{"formula": "Zr4AuGa", "sg": "No. 97", "xc": "SG4", "volume [A^3/atom]": 20.2}
{"formula": "Al3B3As4Sb2", "sg": "No. 156", "xc": "r²SCAN+SOC", "volume [A^3/atom]": 20.0}